First-principles data

At the SevenNet-0 (machine-learned potential) level, ZrTiVN$_{3}$ [P$\bar{3}$m1, trigonal] (P$\bar{3}$m1 ordered phase, 33% dissimilar pairs) shows a transverse wave speed c$_{T}$ in a polycrystalline solid of 3.552 km/s and a Debye temperature from elastic constants of 547.4 K.
According to HSE06, MgCePt$_{2}$P$_{2}$ [P$\bar{3}$m1, trigonal] has a calculated band gap of 0.0 eV.
At the r2SCAN level, Co$_{3}$Pt$_{4}$Cu [P4/mmm, tetragonal] shows a formation energy per atom of -0.2 eV/atom.
At the HSE06 level, MgCd$_{3}$Hf$_{4}$N$_{8}$ [C2, monoclinic] shows a density of 8.160 g cm⁻³, an average nearest-neighbour interatomic distance of 2.091 Å, a cell length a of 7.026 Å, a b-axis lattice constant of 9.789 Å, a unit-cell parameter c of 7.027 Å and an angle β between the conventional lattice vectors a and c of 90.01 degrees.
According to BEEF-vdW, YLuZn$_{2}$P$_{2}$O$_{2}$ [P2/m, monoclinic] has an optical transition energy (median) of 4.668 eV.
At the HSE06 level, SrPb$_{2}$Te$_{3}$ [Immm, orthorhombic] shows a calculated direct band gap of 1.849 eV.
At the PBEsol+SOC level, CaLaSe2 [P4/mmm] (-1.5% biaxial strain in the (001) plane) shows an electronic density of states near the Fermi level (within about 0.2 eV) of 0.331 states/eV per atom, a Fermi-surface average of v$_{F}$ of 7.184 10⁵ m/s, an E(ε) − E(0) of 6.899 meV atom⁻¹ and a ⟨σ$_{∥}$⟩ (tension positive) of -2.894 GPa.
According to r2SCAN, SrCuCl4 [I4/mcm] has a density of 3.246 g cm⁻³, an average nearest-neighbour interatomic distance of 2.404 Å, a cell length a of 6.887 Å, a unit-cell parameter c of 12.64 Å and an average Cl-site bond length (first coordination sphere) of 2.284 Å.
According to DD-r²SCANH, octafluoronaphthalene (C$_{10}$F$_{8}$) has a calculated band gap of 5.9 eV.
According to revPBE0, Hg$_{2}$SnSiAs$_{4}$ [Ama2, orthorhombic] (remark: doubtful: it includes the strain energy of another functional's geometry) has a relative energy vs. I$\bar{4}$ ordering of 100.7 meV atom⁻¹.
At the r²SCAN+D3(BJ) level, C2N2O6S2 [C2/c] (remark: without LO-TO splitting) shows an ω$_{max}$(Γ) of 1717 cm-1.
According to PBEsol, Fe$_{4}$PtNi$_{3}$ [C2/m, monoclinic] has a density of 10.76 g cm⁻³, an average nearest-neighbour interatomic distance of 2.470 Å, a cell length a of 8.048 Å, a b-axis lattice constant of 3.568 Å, a unit-cell parameter c of 7.127 Å and an angle β between the conventional lattice vectors a and c of 116.2 degrees.
According to HSE06, Fe$_{2}$Sn [P$\bar{3}$m1, trigonal] has a lowest optical-branch frequency at the BZ center (negative for an imaginary mode) of 106.1 cm-1.
At the PBEsol level, MnCu$_{2}$Zn [P4/mmm, tetragonal] (-1% (001) biaxial strain) shows an ε$_{⊥}$ (normal to the (001) plane) of 1.524 %.
At the PBEsol level, Nb$_{3}$VN$_{5}$ [Cm, monoclinic] shows a calculated band gap of 0.0 eV.
At the SevenNet-0 (machine-learned potential) level, Ti4FePd3 [P4/mmm] shows a volume per atom of 15 Å3/atom.
According to LDA, Ba$_{5}$Ga$_{5}$Sn [P$\bar{6}$m2, hexagonal] (-2.4% (0001) biaxial strain) has a calculated band gap of 0.0 eV.
According to PBEsol, Co$_{2}$Pt$_{2}$PdNi [P4mm, tetragonal] has a cell length a of 2.659 Å, a unit-cell parameter c of 10.88 Å, a density of 14.54 g cm⁻³ and an average nearest-neighbour interatomic distance of 2.601 Å.
According to LDA, CoAu$_{3}$In$_{2}$ [Cm, monoclinic] has an electronic density of states near the Fermi level (within about 0.4 eV) of 0.565 states/eV per atom, a spin polarisation in the vicinity of the Fermi level of -27.56 % and a largest local magnetic moment (spin contribution) of 1.367 μ_B.
According to PET-OMat-S (machine-learned potential), NiRu$_{3}$Co$_{2}$ [Amm2, orthorhombic] has a volume per atom of 12 Å3/atom.
According to HSE06, LiLuO$_{2}$ [I4$_{1}$/amd, tetragonal] has a cell length a of 4.359 Å, a unit-cell parameter c of 10.16 Å, a density of 7.360 g cm⁻³, an average nearest-neighbour interatomic distance of 2.197 Å, a shortest Lu nearest-neighbour distance of 2.197 Å and a largest Lu–ligand distance in the first coordination shell of 2.264 Å. In experiments on it, a = 4.37, c = 9.995 Å (α-RELiO2 (α-FeLiO2 type)).
At the r2SCAN level, MnFePt$_{4}$Ga$_{2}$ [P4/mmm, tetragonal] (remark: without LO-TO splitting) shows an ω$_{max}$(Γ) of 252 cm-1.
At the SOGGA level, Ti$_{6}$ZnSn [P4/mmm, tetragonal] (ε$_{biax}$ = +1.5% in the (001) plane, all other strains zero) shows an electronic density of states near the Fermi level (within about 0.2 eV) of 1.141 states/eV per atom.
According to DD-r²SCANH, Cd$_{3}$ZnS$_{4}$ [P$\bar{4}$3m, cubic] has a calculated direct band gap of 2.746 eV.
At the r2SCAN level, Sc2InS [R3m] (+2.25% shear strain between [0001] and [1-100]) shows an average nearest-neighbour interatomic distance of 2.666 Å, a shortest In nearest-neighbour distance of 3.075 Å and a largest In–ligand distance in the first coordination shell of 3.157 Å.
At the r2SCAN level, MgTaCo$_{2}$ [Fm$\bar{3}$m, cubic] shows a C12 of 118.5 GPa, a C44 of 110.3 GPa, a largest local magnetic moment (spin contribution) of 0.850 μ_B, a ν$_{VRH}$ of 0.262, an aggregate compressional wave velocity V$_{P}$ of 5.521 km/s and a transverse wave speed c$_{T}$ in a polycrystalline solid of 3.135 km/s.
At the r2SCAN level, Co$_{6}$Sn$_{5}$Al [Cmmm, orthorhombic] (lattice fixed to that of Co$_{6}$Ga$_{5}$Al) shows an electronic density of states near the Fermi level (within about 0.4 eV) of 0.748 states/eV per atom.
According to HSE06, Ba$_{2}$Mg$_{2}$Sb$_{3}$ [C2/m, monoclinic] (+1% uniaxial strain parallel to [001]) has a calculated band gap of 0.8 eV.
According to r2SCAN, ZrTa$_{2}$WC$_{4}$ [C2/m, monoclinic] has a formation energy per atom of -0.6 eV/atom.
At the PBEsol level, SrPdGe3 [I4mm] shows a volume per atom of 20 Å3/atom.
According to PBEsol, MnRh2In [P4/mmm] (-2% biaxial strain in the (001) plane) has a volume per atom of 15 Å3/atom.
According to r2SCAN, ScHfGa [P4/nmm, tetragonal] has a calculated band gap of 0.0 eV.